DFT results

Sr2O5I(001) surface in C2, No. 5, 16.9 Å thick film by BEEF-vdW -> density of states within about 0.2 eV of the Fermi level 0.475 states/eV per atom
TiSn3SSe7 in Pm, No. 6, point defect Sb_Se (site 3 of 7), substituted fraction x = 1/14 by rVV10 -> density of states within about 0.4 eV of the Fermi level 0.280 states/eV per atom
ZrNbSe2Te2 in P2/m, No. 10, point defect Sb_Te, substituted fraction x = 1/8 by r²SCAN+D3(BJ) -> substitution energy 1.17 eV
Zn7Al in P-6m2, No. 187, point defect Cd_Zn (site 3 of 3), substituted fraction x = 1/21 by r²SCAN -> density of states within about 0.4 eV of the Fermi level 0.205 states/eV per atom